Calculated properties

ZnAl (P4/nmm), (100) surface, 7.0 Å film; r2SCAN meta-GGA; work function Φ: 4.0 eV